Computed values

Formula, Symmetry, Theory, Remark, Energy of mixing from HfGeSiN4 and HfZrSiN4 in the I212121 structure [meV/atom]
ZrHf2GeSi2N8, C2, PBEsol, doubtful: the cell and its end members may not have kept one structure, 34.46